Q: What does r2SCAN molecular dynamics give for the recoil ejection of H from the surface of α-cristobalite SiO2(101) bearing 4.9 F per nm², subsequently dosed with 4.9 HF per nm² (kick along the outward normal to the H atom and not to its ligands, which has 1 H-F bond to the surface or its ligands and lies 1.16 Å below the highest atom, 1.63 nm² cell at 0 K, one trajectory after a recoil of 7.445 eV)?
A: The PE gain (t = 28.71 fs) is 6.38 eV.

Q: What does r2SCAN molecular dynamics give for the recoil ejection of TiO from the surface of TiN(100) partially O-substituted on the N sublattice at 11.2 per nm², initially bare (whole TiO group kicked away from the surface along its normal, ligands shared with neighbours included, 4 Ti-O and 3 O-Ti surface bonds, Ti 0.88 Å below the topmost atom, 0.71 nm² slab cell at 0 K, single trajectory, 7.328 eV recoil)?
A: The PE gain (t = 175.71 fs) is 5.98 eV and the PE gain (t = 178.51 fs) is 6.04 eV.

Q: What does r2SCAN molecular dynamics give for the recoil ejection of Br from the surface of p(2×2)-reconstructed Si(100) slab (initially adsorbate-free, tilted dimers) with Br added at a surface density of 10.2 nm⁻² (outermost Br coordinated to 1 Si of the surface, one run after a 3.014 eV kick straight out along the normal, lateral cell area 1.18 nm², 0 K)?
A: The PE gain (t = 21.94 fs) is 0.41 eV, the PE gain (t = 41.2 fs) is 0.79 eV, the PE gain (t = 72.99 fs) is 1.51 eV, the PE gain (t = 112.74 fs) is 2.09 eV, the PE gain (t = 220.06 fs) is 2.38 eV and the PE gain (t = 295.57 fs) is 2.17 eV.

Q: What does r2SCAN molecular dynamics give for one impact of a neutral 25 eV H atom on bare Mo(110) slab (target at 0 K, bombarded at normal incidence, line of incidence 0.87 Å from Mo in the surface plane and 0.84 Å from Mo 2.1 Å beneath it, depth zero at the highest host atom, negative on the vacuum side) (remark: one trajectory, not a mean; leaves out the loss to the electrons, which may be larger)?
A: The PE gain (t = 0.1 fs) is -0.73 eV, the PE gain (t = 1 fs) is -1.85 eV, the PE gain (t = 1.9 fs) is -2.41 eV, the PE gain (t = 2.8 fs) is 1.42 eV, the PE gain (t = 3.8 fs) is 4.86 eV and the PE gain (t = 4.7 fs) is -1.11 eV.

Q: What does r2SCAN molecular dynamics give for one impact of a neutral 50 eV Ar atom on a-Si3N4 with F and NH after structural rearrangement (incident at 75° from the normal, on a line that passes 0.80 Å from H 0.7 Å above the top and 1.53 Å from N at the top, slab at 0 K, depths below the host's highest atom, negative above it) (remark: one trajectory, not a mean; a learned potential made the glass)?
A: The PE gain (t = 118.4 fs) is 9.55 eV and the PE gain (t = 279.3 fs) is 8.76 eV.

Q: What does r2SCAN molecular dynamics give for one impact of a neutral 25 eV Ar atom on initially bare monoclinic HfO2(-111), after adding 10.7 HCl per nm² (normally incident, aimed 1.65 Å from Cl at depth 1.4 Å and 0.67 Å from H at depth 4.0 Å, substrate temperature 0 K, depths relative to the highest substrate atom, negative above it) (remark: the total energy wasn't well conserved; one trajectory, not a mean)?
A: The PE gain (t = 544.5 fs) is 7.33 eV and the PE gain (t = 626.6 fs) is 6.58 eV.

Task: estimate the r2SCAN molecular dynamics result for one impact of a neutral 15 eV Ar atom on Cl-dosed clean Cu(111), 9.1 Cl atoms/nm² (incident along the normal, aimed at a point 0.1 Å from the highest atom, which is Cl, on a line that passes 0.11 Å from Cl 1.6 Å above the top and 1.10 Å from Cu 0.4 Å below the top, slab at 0 K, depths below the host's highest atom, negative above it) (remark: one trajectory, not a mean).
Answer: PE gain (t = 1.3 fs) -0.01 eV, PE gain (t = 8.9 fs) 0.07 eV, PE gain (t = 16.7 fs) 1.01 eV, PE gain (t = 25.1 fs) 5.73 eV, PE gain (t = 29.5 fs) 7.97 eV and PE gain (t = 58.3 fs) 5.81 eV

Q: What does r2SCAN molecular dynamics give for the recoil ejection of ZnCl from the surface of OH-terminated a-InGaZnO4, reconstructed, with 6.9 Cl/nm² substituted for OH (outward-normal kick to the whole ZnCl group incl. shared ligands, 3 Zn-O, 1 Zn-Cl and 2 Cl-Zn bonds to the surface, Zn 1.70 Å below the highest atom, 1.16 nm² cell, 0 K, one trajectory, 13.2 eV recoil) (remark: a learned potential made the glass)?
A: The PE gain (t = 87.88 fs) is 5.80 eV, the PE gain (t = 104.1 fs) is 6.67 eV, the PE gain (t = 122.69 fs) is 7.29 eV, the PE gain (t = 147.45 fs) is 7.53 eV, the PE gain (t = 174.27 fs) is 8.24 eV and the PE gain (t = 208.25 fs) is 9.09 eV.

Q: What does r2SCAN molecular dynamics give for the recoil ejection of AlF from the surface of fluorinated α-Al2O3(0001) (5.1 terminal + 5.1 bridging F nm⁻²) (single trajectory, E_recoil = 33.07 eV, AlF with its bridging ligands kicked collectively along the outward normal, 5 Al–O + 2 F–Al bonds to the surface, Al depth 3.24 Å below the top atom, cell area 1.37 nm², 0 K)?
A: The PE gain (t = 37.67 fs) is 12.45 eV, the PE gain (t = 44.59 fs) is 15.11 eV, the PE gain (t = 53.11 fs) is 16.62 eV, the PE gain (t = 64.49 fs) is 16.52 eV, the PE gain (t = 78.71 fs) is 15.84 eV and the PE gain (t = 97.52 fs) is 20.40 eV.

Task: estimate the r2SCAN molecular dynamics result for the recoil ejection of SiHO from the surface of Si0.5Ge0.5(100)-(2×1), with one H on each dimer atom, then modified (added O: 0.8 per nm²) (kick along the outward normal to the group SiHO as a whole with ligands that it shared with its neighbours, which has 1 Si-Si, 1 Si-Ge and 1 O-Si bonds to the surface and whose Si lies 1.38 Å below the highest atom, 1.22 nm² cell at 0 K, one trajectory after a recoil of 10.59 eV).
Answer: PE gain (t = 8.12 fs) 1.70 eV, PE gain (t = 17.01 fs) 4.01 eV, PE gain (t = 27.51 fs) 5.66 eV, PE gain (t = 41.01 fs) 6.36 eV, PE gain (t = 54.51 fs) 6.58 eV and PE gain (t = 71.01 fs) 6.69 eV